crystal; symmetry; case; method; remark; ⁷³Ge A-tensor principal component with the smallest absolute value [MHz]; principal HFCC A(⁷³Ge), intermediate in magnitude [MHz]; ⁷³Ge A-tensor eigenvalue of largest magnitude [MHz]
diamond-cubic Ge; Fd-3m; Au on Ge's site, at the measured lattice, charge -2, spin 1/2, about Cs symmetry, nucleus: Ge with 4 Ge at 2.45 to 2.46 Å, 2.45 Å from the atom with the most spin, mean of 2 alike; HSE06 hybrid DFT; "sensitive to the k-mesh; the isotropic part lacks core polarization"; -7.16; -7.75; -11.7
α-quartz GeO2; P3121; Hf on Ge's site next to Hf on Ge's site, charge +1, spin 1/2, about C1 symmetry, nucleus: Ge with 4 O at 1.73 to 1.74 Å, 3.36 Å from the atom with the most spin; HSE06 hybrid DFT; "a lower, rearranged state exists; the isotropic part lacks core polarization"; 0.51; 0.70; 0.73